Calculated properties

r2SCAN+rVV10 run on Si(001)-(2×1):H, reaction Ga(CH3)3(g) + H* → Ga(CH3)2* + CH4(g) (exchange with a surface group; the two bonds swap partners) at a surface Ge atom next to Si, A_cell = 2.36 nm² finished: saddle-point distance R(Ga···Ge) of the bond formed in the reaction = 2.75 Å, saddle-point distance R(C···H) of the bond formed in the reaction = 1.58 Å, saddle-point distance R(Ga···C) of the bond broken in the reaction = 2.16 Å, saddle-point distance R(Ge···H) of the bond broken in the reaction = 1.87 Å, TS imaginary frequency (lower bound) = 1060 cm-1